BiBO3 in P63 by DFT (r2SCAN) → bulk elastic modulus 67 GPa
scandium zirconium nitride (ScZr2N3) in P-3m1 by DFT (r2SCAN) → computed energy gap 0.0 eV
Ir3Pb7 in Im-3m, no spin by DFT (r2SCAN) → average volume per atom 24 Å^3/atom
lithium magnesium nitride (Li11Mg2N5) in P63/mmc by hybrid DFT (HSE06) → computed energy gap 2.9 eV
RbB4CN3 in Cmcm, neutral N vacancy, N-rich by DFT (r2SCAN) → defect formation energy 7.2 eV
calcium palladium aluminum silicide (CaPd3AlSi) in P-6m2 by DFT (r2SCAN) → net spin moment 0.0 μ_B/atom
cadmium manganese oxide (Cd2Mn3O8) in C2/m by r2SCAN+U → computed smallest direct gap 1.84 eV
intermetallic TaIr3PtAu in C2/m by DFT (r2SCAN) → average volume per atom 15 Å^3/atom
CsB2C12 in P6/m by DFT (r2SCAN) → net spin moment 0.0 μ_B/atom
α-Gd2Si2O7 by r2SCAN (on a learned potential's structures, which DFT didn't relax again where its forces were small, with any size correction from that potential's own relaxations) → copper interstitial migration energy along the most favorable pathway 1.29 eV
Ca4CdO5 in C2/m by DFT (r2SCAN) → modulus of rigidity 76 GPa, elastic modulus (E) 188 GPa
Lu4Na2Si8PN17 in P1 by DFT (r2SCAN) → formation energy per atom -1.4 eV/atom
CuBO2 in I-42d by DFT (r2SCAN) → ρ_calc 5.51 g/cc, decomposition energy ΔEd (compound minus competing phases) 232 meV atom⁻¹, cohesive energy 5.54 eV/atom
B7AsP6 in P3m1, interstitial H (H_i) by the study of a defect (r2SCAN, against HSE06's band edges) → mid-gap defect formation energy in the most favourable chemical-potential limit 3.05 eV
copper aluminum telluride (Cu3Al2Te5) in Cmc21 by DFT (r2SCAN) → net spin moment 0.0 μ_B/atom
Fe2Co5Si in Pbam by DFT (r2SCAN) → maximum local moment m_max 2.97 μB, magnetization 1.75 T, unsigned degree of spin polarisation at EF 36 %, energetic preference for ferromagnetism over the lowest-lying alternative ordering 115 meV per magnetic atom
CdZn2BeTe4 in I-42m, Sb on Te's site by r2SCAN+rVV10, against HSE06's band edges → acceptor ionization energy 0.51 eV, ionisation energy of the defect's deepest level with respect to the closer band edge 0.51 eV, acceptor-related emission peak energy 1.80 eV, defect capture barrier Eb (classical) 3.83 eV
Sn2Cd3TeI4Br4 in P3m1 by r2SCAN+rVV10 → formation energy per atom -0.7 eV/atom
barium strontium carbide (Ba2Sr4C9) in C2/m by hybrid DFT (HSE06) → computed energy gap 1.3 eV
intermetallic Li7MgBi in P3m1, (10-10)-oriented surface by r2SCAN+rVV10 → surface energy γ 0.6 J/m^2
Hf5TiO12 in P1 by DFT (r2SCAN) → average volume per atom 12 Å^3/atom
potassium lithium tantalum telluride (KLiTa4Te3) in Cmcm by DFT (r2SCAN) → modulus of rigidity 21 GPa, elastic modulus (E) 53 GPa
intermetallic Mn2Au3 in P4132 by DFT (r2SCAN) → modulus of rigidity 39 GPa, elastic modulus (E) 104 GPa
potassium sodium arsenide (KNaAs3) in Fddd by DFT (r2SCAN) → net spin moment 0.0 μ_B/atom